Task: estimate the hybrid DFT (HSE06) result for a neutral Cu-on-Sn antisite (next to 3 Au and 3 In) in AuCuIn2Sn4 in P3m1 (32-atom cell).
Answer: density of electronic states g(E) within roughly 0.4 eV on either side of the Fermi level 0.402 states/eV per atom

Task: estimate the HISS result for In substituting for Ga in Hf2GaC in P63/mmc (1 in 8).
Answer: density of electronic states g(E) within roughly 0.4 eV on either side of the Fermi level 0.225 states/eV per atom

Q: What does r²SCAN+rVV10 give for a neutral La interstitial in LaTa3O9 in Pnma (52-atom cell, from the pure elements) (remark: doubtful: it includes the strain energy of another functional's geometry)?
A: The formation enthalpy is -0.1 eV.

Q: What does hybrid DFT (HSE06) give for Be substituting for B in Mg3BN3 in P4/mmm (1 in 8)?
A: The energy of substitution is 1.4 eV.

Q: What does PET-MAD-S 1.6 (machine-learned potential) give for ordered Sn0.25Ge0.75 in C2?
A: The E_form is 0.0 eV per atom.

Task: estimate the r²SCAN-L result for the Mg3Pd3Ga2(110) surface in Cmcm (t_film = 7.7 Å) (remark: doubtful: it includes the strain energy of another functional's geometry).
Answer: surface energy 1.0 J/m2

Q: What does DFT (r2SCAN) give for the Fe2IrAl3(110) surface in P4/mmm (t_film = 6.2 Å)?
A: The magnetization M is 0.9 μB/atom.

Task: estimate the hybrid DFT (HSE06) result for In at the Hf position (site 2 of 2) in a sheet of ordered Hf0.6Ti0.4Se2 (1 of 6 replaced).
Answer: calculated widest DOS gap near the Fermi level E_F 0.638 eV and calculated HOMO-LUMO gap 0.000 eV

Task: estimate the r²SCAN+rVV10 result for Mn at the Cu position in Hf4Ir3Cu in Pmm2 (1 of 4 replaced) (remark: doubtful: it includes the strain energy of another functional's geometry).
Answer: energy of substitution 1.4 eV

Task: estimate the DFT (LDA) result for Cr4Cu2CN in Pmm2 (remark: doubtful: it includes the strain energy of another functional's geometry).
Answer: E_form -0.1 eV per atom

Task: estimate the r²SCAN+rVV10 result for neutral interstitial N in In3GaAl3N7 in Cm (simulation box of 42 atoms).
Answer: M_tot per cell 1 Bohr magnetons and highest spin magnetic moment among all atomic sites 0.246 Bohr magnetons

Task: estimate the DFT-PBEsol result for the (110) surface of Co4Zn in I4/m (7.8 Å film).
Answer: density of electronic states g(E) within roughly 0.2 eV on either side of the Fermi level 1.244 states/eV per atom, spin polarisation in the vicinity of the Fermi level -70.77 % and highest spin magnetic moment among all atomic sites 1.856 Bohr magnetons

Task: estimate the DFT (r2SCAN) result for neutral antisite Sn on the S sublattice (next to 2 Mo and 1 W) in a sheet of SnWMoS6 (simulation box of 27 atoms).
Answer: z_max − z_min of the atomic positions 4.106 Å, mean outward displacement of first-shell atoms from the defect site 0.017 Å and maximum host-atom displacement 0.287 Å

Task: estimate the hybrid DFT (HSE06) result for the NbPtCu(11-20) surface in P-6m2 (t_film = 4.3 Å).
Answer: density of electronic states g(E) within roughly 0.2 eV on either side of the Fermi level 0.747 states/eV per atom

Q: What does MACE-MPA-0 (machine-learned potential) give for Ge substituting for P (site 4 of 8) in Ta3Nb5P8 in Cm (1 in 16)?
A: The energy of substitution is 1.5 eV.

Q: What does evGW@r²SCAN give for CdZn2STe2 in I-4m2?
A: The calculated widest DOS gap near the Fermi level E_F is 1.866 eV and the calculated HOMO-LUMO gap is 1.866 eV.

Task: estimate the DFT-PBEsol result for Ba2Au3Si in Pmm2.
Answer: density of electronic states g(E) within roughly 0.4 eV on either side of the Fermi level 0.560 states/eV per atom

Q: What does r²SCAN+SOC give for Au at the Pt position (next to 8 Ag and 4 Pt) in Pt5Ag6 in Cm (1 of 15 replaced)?
A: The density of electronic states g(E) within roughly 0.4 eV on either side of the Fermi level is 0.489 states/eV per atom.

Task: estimate the SOGGA result for TiNbMoCo in F-43m (remark: doubtful).
Answer: highest spin magnetic moment among all atomic sites 0.003 Bohr magnetons

Task: estimate the DFT (r2SCAN) result for Tl2Se5 in C2/m.
Answer: E_form -0.2 eV per atom

Task: estimate the SevenNet-l3i5 (machine-learned potential) result for Y2Ni2Cu3 in C2/m.
Answer: compression modulus 85 GPa

Q: What does GFN1-xTB (tight binding) give for Ge10Si3C3 in P3m1?
A: The density of electronic states g(E) within roughly 0.4 eV on either side of the Fermi level is 0.164 states/eV per atom.

Task: estimate the AM05 result for the BaLa2Co(10-10) surface in P-3m1 (t_film = 10.5 Å).
Answer: work function Φ 1.2 eV

Task: estimate the hybrid DFT (HSE06) result for Pb at the W position in scheelite-type BaWO4 in I41/a (Pb doping level: 25%).
Answer: calculated widest DOS gap near the Fermi level E_F 1.704 eV, calculated HOMO-LUMO gap 1.363 eV, M_tot per cell 2 Bohr magnetons and highest spin magnetic moment among all atomic sites 0.794 Bohr magnetons